Simulation summary

TaCo4B2 [Cmmm] | DFT-r2SCAN | width of the hyperbolic frequency range: 0.00 eV | average interband ε₂ between 800 and 2500 nm: 58